First-principles data

Pca2_1 ZrO2 (110) slab in vacuum (8 cation layers), polarization along c, HF adsorbed on both sides, 1 per side per 37 Å² surface cell
functional: r2SCAN+rVV10
remark: not checked against measurements
effective coordination number in cation layer 1 from the surface, averaged over both faces: 5.9
effective coordination number in cation layer 2 from the surface, averaged over both faces: 6.5
effective coordination number in cation layer 3 from the surface, averaged over both faces: 6.75
effective coordination number in cation layer 4 from the surface, averaged over both faces: 6.7

a free-standing (110) film of 5 cation layers cut from polar orthorhombic (Pmn21) HfO2, indexed on a 3.4 × 5.1 × 3.8 Å cell, with 2 × (O replaced by NH) on each face per 47 Å² cell
functional: r2SCAN+rVV10
remark: not checked against measurements
effective coordination number in cation layer 1 from the surface, averaged over both faces: 5.6
effective coordination number in cation layer 2 from the surface, averaged over both faces: 6.8
effective coordination number in cation layer 3 from the surface, averaged over both faces: 6.7

a free-standing (111) film of 3 cation layers cut from polar orthorhombic (Pca21) Hf0.5Zr0.5O2, polar axis c, Hf and Zr in alternate planes, with 4 H2O taken up on each face per 45 Å² cell
functional: r2SCAN+rVV10
remark: not checked against measurements
ECoN in cation layer 1 (numbered from the positive face of the polarization): 6.5
ECoN in cation layer 2 (numbered from the positive face of the polarization): 6.5
ECoN in cation layer 3 (numbered from the positive face of the polarization): 6.7

unsupported orthorhombic TiO2(001) film (α-PbO2 type, Pbcn, 6 cation layers), indices in the a, b, c = 4.5, 5.5, 4.9 Å setting, adsorbate-free
functional: r2SCAN+rVV10
remark: not checked against measurements
effective coordination number in cation layer 1 from the surface, averaged over both faces: 4.3
effective coordination number in cation layer 2 from the surface, averaged over both faces: 5.5
effective coordination number in cation layer 3 from the surface, averaged over both faces: 5.5

a free-standing (110) film of 8 cation layers cut from zinc blende (F-43m) AlN, indexed on a 4.4 × 4.4 × 4.4 Å cell, bare
functional: r2SCAN+rVV10
remark: not checked against measurements
effective coordination number in cation layer 1 from the surface, averaged over both faces: 3.0
effective coordination number in cation layer 2 from the surface, averaged over both faces: 4.0
effective coordination number in cation layer 3 from the surface, averaged over both faces: 4.0
effective coordination number in cation layer 4 from the surface, averaged over both faces: 4.0